## fluorinated monoclinic ZrO<sub>2</sub>(-111) surface at a F coverage of 18.0 nm⁻², ligand transfer F* + AlH(CH3)2 → H* + AlF(CH3)2, which hands H to a top Zr atom (originally bonded to 5 F and 3 O), 1.33 nm² cell
rev-vdW-DF2//r²SCAN+rVV10 results
remark: r2SCAN+rVV10 missed its lab check on barriers; a higher saddle may lie on the way; a lower path may exist; the saddle may be that of another motion; the starting site has a lower form; the surface is metastable, as it has a lower form
activation barrier relative to the adsorbed state: 0.67 eV
energy of the transition state relative to the isolated reactants: -0.82 eV
transition-state energy relative to the adsorbed products: 0.20 eV